Simulation summary

When ReNiSn (P-43m) (at 20 GPa) is calculated with GGA-PBEsol, the calculated band gap is 0.00 eV.
When tetragonal V₂PdCu (P4/mmm, #123) is calculated with LDA, the calculated band gap is 0.00 eV.
As measured, MgSiO3 (enstatite, Pbca) has a band gap of 8.8 eV (300 K, normal-incidence specular reflectance). When HP-clinoenstatite MgSiO₃ is calculated with GGA-PBEsol, the calculated band gap is 4.55 eV.
When rhombohedral BaSrRhGe (R3m, #160) ((0001)-plane biaxial strain: -2%) is calculated with GGA-PBEsol, the calculated band gap is 0.00 eV.
Measurements on unstrained Co2B (I4/mcm) find a band gap of 0 eV (a metal, no gap). We ran r2SCAN+SOC on Co2B (P63/mmc) (on the lattice of Pt2B) and found that its calculated band gap is 0.00 eV.
We ran mTASK on monoclinic BaSrZr₃O₈ (Cm, #8) and found that its calculated band gap is 5.43 eV.
When hexagonal VCrP (P-62m, #189) is calculated with PBEsol+DMFT, the calculated band gap is 0.00 eV.
We ran LDA on monoclinic C₄H₄I₂HgN₂ (C2/c, #15) and found that its calculated band gap is 1.59 eV.
When Cs2YInI6 (P4/mmm) is calculated with HSE, the calculated band gap is 0.00 eV.
When orthorhombic HgSnS (Cmcm, #63) is calculated with HSE, the calculated band gap is 0.00 eV.
When triclinic SrSbS₄ (P-1, #2) (biaxially strained by +3% in the (001) plane, cell otherwise fixed) is calculated with r2SCANh, the calculated band gap is 1.90 eV.
When Pr2Zr2O5S2 (I4/mmm) is calculated with HSE12, the calculated band gap is 3.36 eV.